DFT results

At the DFT-PBEsol level, the (10-10) surface of SiSn [P-3m1] (3.7 Å film, hydrogen-capped) shows an IP of 4.9 eV.
At the DFT-r2SCAN level, the (112̄0) facet of SrZnOTe [P6₃mc] (8.3 Å thick layer) shows an IP of 5.0 eV.
According to DFT-r2SCAN, a free-standing 2D crystal of Mo₂S₂SeTe [Pm] (2-layer) (remark: doubtful) has an IP of 4.6 eV.
According to DFT-HSE06, the (110) surface of PaCl4 [I41/amd] (11.7 Å film) has an IP of 6.8 eV.
According to DFT-HSE06, the (11-20) surface of Na2ThF6 [P-31m] (11.3 Å film) has an IP of 9.4 eV.
At the DFT (LDA) level, the (101̄1) facet of PbMn₂Cl₆ (lead manganese chloride) [P3̄1m] (12.4 Å thick layer) shows an IP of 6.2 eV.
At the DFT-HSE06 level, the (001) facet of ZnSb₂ (zinc antimonide) [P2₁/c] (8.6 Å thick layer) shows an IP of 4.8 eV.
According to DFT-r2SCAN, the (010) facet of Na₃SbCo₂O₆ [C2/m] (13.6 Å thick layer) has an IP of 3.6 eV.
According to DFT (LDA), the (100) facet of TiGeO₄ [C2/m] (4.7 Å thick layer) has an IP of 6.4 eV.
According to DFT-r2SCAN, the (001) surface of Na3Ca2TaO6 [Fddd] (4.9 Å film) has an IP of 3.6 eV.
According to DFT (LDA), a sheet of YSI has an IP of 6.8 eV.
According to DFT-PBEsol, the (010) facet of LiSnBr₃ (lithium tin bromide) [P2₁/m] (6.5 Å thick layer) has an IP of 5.8 eV.
According to DFT-PBEsol, the (100) facet of Pb₄CdS₃Se₂ [I4mm] (4.2 Å thick layer) has an IP of 5.1 eV.
According to DFT-HSE06, the (111) facet of Ti₆CSb₂ [Fm3̄m] (4.8 Å thick layer) has an IP of 4.2 eV.
According to SCAN+rVV10, the (100) facet of ordered PbSe₀.₅Te₀.₅ [I4₁/amd] (15.7 Å thick layer) has an IP of 4.6 eV.
At the rVV10 level, a free-standing 2D crystal of TiMo₄S₈Se₂ [Cm] (1L) (remark: doubtful) shows an IP of 5.8 eV.
At the r2SCAN+D3(BJ) level, a free-standing 2D crystal of TiSn₄S₅Se₅ [Cm] (1L) (remark: doubtful) shows an IP of 6.2 eV.
According to DFT-r2SCAN, the (112̄0) facet of KCaBiI₆ (potassium calcium bismuth iodide) [P312] (15.8 Å thick layer) has an IP of 6.4 eV.
According to DFT-HSE06, the (010) facet of Al₆PAs₅ [Cm] (12.0 Å thick layer) has an IP of 5.9 eV.
According to DFT (LDA), a free-standing 2D crystal of ZrMoSe₄ (zirconium molybdenum selenide) [Cm] (2-layer) (remark: doubtful) has an IP of 5.9 eV.
According to r2SCAN+D4, the (100) facet of ordered Cd₀.₆Zn₀.₄S [C2] (13.4 Å thick layer) has an IP of 6.2 eV.
According to r2SCAN+D3(BJ), a free-standing 2D crystal of InSb₅Se₄Te₅ [Cm] (1L) (remark: doubtful) has an IP of 5.0 eV.
At the DFT (LDA) level, the (100) facet of AcHO₂ [P2₁/m] (13.0 Å thick layer) shows an IP of 4.7 eV.
According to TASK, the (101̄0) facet of Ga₃As₂Sb [P31m] (12.3 Å thick layer) has an IP of 5.0 eV.
According to DFT-r2SCAN, a neutral tellurium vacancy defect (Vac_{Te}) (site 5 of 5) in a sheet of ordered Sb₂S₀.₅Te₂.₅ (20-atom supercell) (remark: doubtful) has an IP of 4.9 eV.
At the WC level, the (11-20) surface of SrMgZn2Si2 [P-3m1] (4.2 Å film) shows an IP of 3.9 eV.
At the DFT-HSE06 level, the (110) facet of zinc-blende indium(III) phosphide [F4̄3m] (6.2 Å thick layer) shows an IP of 5.6 eV. In the lab, the (110) surface of InP (F-43m) shows an ionisation energy of 5.77 eV (single crystal, (110) face, 1x1 surface).
According to BEEF-vdW, the (100) surface of Sr2TiO3F2 [P4/nmm] (5.6 Å film) has an IP of 5.7 eV.
According to MS1, the (010) facet of scandium sesquitelluride [P2₁/m] (8.1 Å thick layer) has an IP of 5.6 eV.
According to DFT-HSE06, the (112̄0) facet of NaIBr₂ [P6₃/mmc] (4.6 Å thick layer) has an IP of 7.2 eV.
At the vdW-DF-C09 level, the (110) facet of Ba₄P₂O [Cmce] (13.0 Å thick layer) shows an IP of 1.6 eV.
At the rMS-RPBEl level, the (010) facet of Cs₂PbSbH [P2₁/m] (11.6 Å thick layer) shows an IP of 2.4 eV.